[DD-r2SCAN] corundum (Al2O3), Mg substitutional on Al paired with a C substitutional on O, most stable geometry for each charge state (remark: the supercell may bias an open shell's anisotropy; not checked against measurements): formation energy sensitivity to equibiaxial tensile strain in the (001) plane for the defect with charge 0, ∂E_form/∂ε = -307 meV/%, strain derivative of the defect formation energy for uniaxial stress along [100] (tensile strain positive), charge state 0, minimum over defect orientations = -159 meV/%, strain derivative of the defect formation energy for uniaxial stress along [100] (tensile strain positive), charge state 0, maximum over defect orientations = -78 meV/%